DFT results

- bare Mo(110), surface Mo atom (bonded to 10 Mo, and to 2 Cl of the adsorbate; 0.1 Å above the adsorbate-free surface's top heavy atom) beside the adsorbed product of the step MoCl4* → MoCl3* + Cl* (earlier: MoCl5 dissociates at its bond to Cl), coverage 0.89 per nm²: PBEsol ΔSCF on r²SCAN+rVV10 geometries (remark: its lab check passed, but had no case like this; the product may have lower forms) Mo 3d5/2 BE (vs. EF, one-point calibration to experiment) 227.85 eV, Mo 3d5/2 chemical shift referenced to the substrate's own Mo 3d5/2 line -0.05 eV